InGaZnO4 in the amorphous phase, O atom (bonded to 1 In, 1 Ga and 2 Zn at 1.85 to 2.36 Å), defect-free, quenched sample 4
functional: r²SCAN with semicore states
remark: such values missed their lab check; a learned potential made the glass
quadrupole coupling C_Q of ¹⁷O: -3.25 MHz